{"formula": "FeCo2InGa3", "sg": "C2/m", "xc": "DFT (r2SCAN)", "remark": "doubtful: the reference from which the result counts may be unsound", "energy of mixing from FeCo2In4 and FeCo2Ga4 in the I4/mmm structure [meV/atom]": 38.29}